First-principles data

Task: estimate the r2SCAN + spin-orbit coupling result for Rb3Al2P3 (space group P21/m).
Answer: valence spin splitting 0.00 meV, valence spin splitting coefficient α 0.00 eV Å, conduction spin splitting 0.00 meV and conduction spin splitting coefficient α 0.00 eV Å

Q: What does HSE06 give for YAl₃Ge₃ (space group R3̄, #148)?
A: The calculated band gap is 0.00 eV.

Q: What does r²SCAN give for NbFe₆P₄ (space group P6̄m2, #187) (remark: metallic, and in good metals electrons carry most of the heat)?
A: The bulk over shear modulus is 1.61, the longitudinal sound speed is 6.48 km/s, the transverse sound speed is 3.78 km/s, the mean sound speed is 4.19 km/s, the Debye temperature is 549 K and the minimum lattice thermal conductivity is 1.5 W/(m K).

Q: What does r²SCAN give for Cs2LiVO4 (space group Cmc21)?
A: The quadrupole coupling size (V) is 3.31 MHz and the highest NQR line (V) is 0.709 MHz.

Q: What does r²SCAN give for Pd?
A: The unscreened plasma energy of free electrons is 7.42 eV, the lowest plasmon is 7.72 eV, the plasmonic quality −ε1/ε2 at 633 nm is 0.89, the sunlight absorbed by an opaque piece is 24 %, the daylight through a 10 nm film is 22 % and the mean interband ε2 from 800 to 2500 nm is 40.
Measurements on it find a plasma energy of 5.5 eV.

Task: estimate the r2SCAN+U result for Ba₂MgPuO₆ (space group Fm3̄m, #225).
Answer: field gradient Vzz (Ba) 0.92 ×10²¹ V/m², field gradient's asymmetry (Ba) 0.00, quadrupole coupling size (Ba) 5.24 MHz, highest NQR line (Ba) 2.62 MHz, field gradient Vzz (Mg) 0.014 ×10²¹ V/m² and field gradient's asymmetry (Mg) 0.11

Task: estimate the r²SCAN result for Nb₅VIr₂ (space group P4̄m2, #115).
Answer: resistivity times mean free path along worst axis 15.0 ×10⁻¹⁶ Ω m²

Task: estimate the r²SCAN result for V₅Ru₄Rh (space group P4/mmm, #123).
Answer: interband ε2 (0.5 eV) 70, interband ε2 (0.75 eV) 43, interband ε2 (1 eV) 33, interband ε2 (1.25 eV) 31, interband ε2 (1.5 eV) 29 and interband ε2 (2 eV) 30